formula	space group	system	theory	net magnetization [Bohr magnetons per atom]
W4CoNi	R-3m	-	DFT (LDA)	0.00
Mn3Fe5	Cmm2	at 6 GPa	DFT-PBEsol	1.55